PBEsol on r²SCAN+rVV10 geometries run on a free-standing (101) film of 6 cation layers cut from tetragonal (P42/nmc) Hf0.5Zr0.5O2, indexed on a 3.6 × 3.6 × 5.2 Å cell, Hf and Zr in alternate planes, with 2 H2O taken up on each face, doped with 1 La for Hf and 1 interstitial H per 45 Å² cell, dopants in the second cation layer at the face with the higher vacuum level before doping (remark: the same calculation in r2SCAN+rVV10 missed its lab check) finished: ΔE_seg referenced to the film's central layers (negative if exothermic) = -0.581 eV per La